Nb₂ZrBaO₈ (No. 164) by r2SCAN meta-GGA → lattice constant a 5.902 Å, lattice constant c 7.245 Å, density 4.121 g/cm³, mean distance to the nearest neighbour 1.936 Å, shortest distance between two atoms 1.775 Å